| compound | space group | case | functional | mean transverse strain [%] |
|---|---|---|---|---|
| Mo2 Se4 Te2 W1 | No. 156 | uniaxially strained by +1.2% along [11-20] | HSE06+D3 | -0.216 |
| Nb1 Pt3 S3 Se5 | No. 156 | uniaxially strained by +1.5% along [0001] | r2SCAN+D3(BJ) | -0.154 |
| Ti2Fe3Al | P4/mmm | +3% uniaxial strain along [001] | r2SCAN | -0.636 |
| Cl6 K1 Na1 Sr2 | No. 146 | uniaxially strained by +1.5% along [11-20] | HSE06 | -0.553 |
| 4H-GeC | P63mc | -3% uniaxial strain along [0001] | r2SCAN | 0.327 |
| S3 Sb4 Se2 Te1 | No. 156 | uniaxially strained by -0.75% along [1-100] | HSE06+D3 | 0.244 |
| Ge2 O8 Ta1 Y1 | No. 119 | uniaxially strained by +4.5% along [001] | PBEsol | -1.363 |
| Cd1 Ga4 S1 Sb4 | No. 160 | uniaxially strained by +1.6% along [11-20] | HSE06 | -0.368 |
| PbGe2Si5 | Pmm2 | +1.2% uniaxial strain along [001] | r2SCAN | -0.351 |
| Au2In4Sn | I4mm | -1.2% uniaxial strain along [001] | r2SCAN | 0.504 |
| lead metastannate | No. 148 | uniaxially strained by +3% along [1-100] | r2SCAN | -1.724 |
| In4 P1 Sb3 | No. 160 | uniaxially strained by -1.5% along [0001] | r2SCAN | 0.364 |
| Sr2MgH6 | P-3m1 | -1% uniaxial strain along [11-20] | HSE06 | 0.184 |
| Ag1 Co4 Ti5 | No. 123 | uniaxially strained by +1% along [110] | PBEsol | -0.370 |
| NaSn2As2 | R-3m | -0.75% uniaxial strain along [1-100] | PBEsol | 0.236 |
| Mg4Pt2GaSn | P-6m2 | +1% uniaxial strain along [1-100] | r2SCAN | -0.338 |